First-principles data

crystal	space group	theory	frequency of the most intense Raman mode above 50 cm⁻¹ calculated with HSE06 [cm⁻¹]	Raman scattering efficiency of the strongest peak above 50 cm⁻¹ (HSE06) [10⁻⁹ per cm and steradian]	total Raman dS/dΩ (HSE06, non-LO modes with ω > 50 cm⁻¹) [10⁻⁹ per cm and steradian]	integrated intensity of the strongest Raman mode normalized to the total spectral area, calculated with HSE06 [%]	highest Γ-point phonon frequency without LO–TO splitting (HSE06) [cm⁻¹]
kesterite Ag2ZnGeS4	I-4	hybrid DFT (HSE06)	367	1370.8	3412.6	40	381